According to DFT (r2SCAN), TlIn3Sc4O8 (Pm) has an energy of mixing from TlScO2 and InScO2 in the Ima2 structure of -0.568 meV/atom.